Q: What does r2SCAN give for Hf2Ni2Bi (P4/mbm)?
A: The real part of the dielectric constant at a wavelength of 633 nm is 1.4 and the imaginary part of the relative permittivity at 633 nm is 24.

Task: estimate the r2SCAN result for In3Sn3Bi (P-1).
Answer: resistivity × MFP, worst axis 17.4 ×10⁻¹⁶ Ω m²

Q: What does r2SCAN give for BaAgW2O8 (P-1)?
A: The shear modulus G is 30.2 GPa, the Young modulus is 78.4 GPa, the Poisson's coefficient ν is 0.30, the volumetric mass density is 6.71 g/cm3, the bulk modulus −V(∂P/∂V) is 52.4 GPa and the AU is 3.2.

Task: estimate the r2SCAN result for YMgNi2Ga2 (P-3m1).
Answer: ε″ (interband, 0.5 eV) 44, ε″ (interband, 0.75 eV) 39, ε″ (interband, 1 eV) 25, ε″ (interband, 1.25 eV) 24, ε″ (interband, 1.5 eV) 20 and ε″ (interband, 2 eV) 12

Task: estimate the r2SCAN result for ZrVGa2 (Pnma).
Answer: formation enthalpy -0.5 eV atom⁻¹

Q: What does r²SCAN+U give for LaBiMn2O6 (Pmc21)?
A: The cell volume per atom is 12 Å^3/atom.

Task: estimate the r2SCAN result for La2Cu (I4/mmm).
Answer: relative change in magnetic moment per unit volumetric strain, (dM/M)/(dV/V) 0.55 and bulk modulus −V(∂P/∂V) 38.5 GPa

Q: What does r2SCAN give for MnTa2Te4 (C2/m)?
A: The maximum spin moment within an atomic sphere is 4.27 Bohr magnetons.

Task: estimate the r2SCAN result for HfTiAu4 (P4/mmm).
Answer: absorption cross section per unit volume of a small sphere in water from 400 to 700 nm 12 μm²/μm³ and absorption cross section per unit volume of a small sphere in water from 700 to 1350 nm 4.7 μm²/μm³

Q: What does r2SCAN give for V5Se4S4 (C2/m)?
A: The average volume of vanadium atoms by Bader partitioning is 9.9 Å3, the average volume of selenium atoms by Bader partitioning is 25.8 Å3 and the average volume of sulfur atoms by Bader partitioning is 22.7 Å3.

Q: What does r2SCAN give for Y3ScIr4 (P4/mmm)?
A: The ε″ (interband, 3 eV) is 7.2 and the ε″ (interband, 5 eV) is 13.

Task: estimate the r2SCAN result for Mg5PdZn4 (P4/mmm).
Answer: average volume of magnesium atoms by Bader partitioning 6.2 Å3, average volume of palladium atoms by Bader partitioning 28.0 Å3 and average volume of zinc atoms by Bader partitioning 27.8 Å3

Task: estimate the r²SCAN+rVV10 result for C8H13N2O5P (Pc).
Answer: linear pressure coefficient of Eg -113 meV/GPa, theoretical bandgap volume deformation potential αV 1.81 eV, theoretical slope of the minimum direct gap vs. ln(V/V0) 0.92 eV and bulk modulus −V(∂P/∂V) 16.0 GPa

Q: What does r²SCAN+rVV10 give for 119Sn Mössbauer spectroscopy of C32H16I2N8Sn (P-1)?
A: The Sn isomer shift relative to CaSnO3 or SnO2 is 0.41 mm/s, the quadrupole splitting (QS) at the Sn site is -1.09 mm/s, the electric field gradient Vzz at Sn is 13.1 ×10²¹ V/m² and the asymmetry parameter η of the Sn EFG tensor is 0.17.

Task: estimate the r2SCAN result for CaIn6Ga (P4/mmm).
Answer: minimum In–Ga interatomic distance 3.13 Å, closest In–In contact distance 3.21 Å and minimum Ca–In interatomic distance 3.36 Å

Q: What does r2SCAN give for MgSiAsP (I2_12_12_1)?
A: The linear pressure coefficient of Eg is -41.8 meV/GPa, the theoretical bandgap volume deformation potential αV is 2.98 eV, the theoretical slope of the minimum direct gap vs. ln(V/V0) is 2.98 eV and the bulk modulus −V(∂P/∂V) is 71.2 GPa.